Within PBE, double perovskite Ba2ScNbO6 (Fm-3m) is found to have a volume of 14 Å³/atom. ordered Ge₀.₂Si₀.₈C (R3m) was studied in SCAN, where its mean electron effective mass equals 0.30 m_e. Within PBE+D3(BJ), ordered In₀.₇₅Ga₀.₂₅Te₀.₅Se₀.₅ (P3m1) is found to have an elastic constant C44 of 9.55 GPa. Within PBE, SrPbCrNbO₆ (F-43m) is found to have a net magnetic moment of 0.3 μB/atom.